{"formula": "Zn substituting for Ni at the Σ3 (111)[1-10] symmetric tilt grain boundary in CsCl-type NiAl", "case": "1.76 solute atoms per nm²", "xc": "r2SCAN meta-GGA", "remark": "not checked against measurements", "segregation energy from the same sort of site in bulk NiAl (negative if bound) (most stable site) [eV]": -0.52}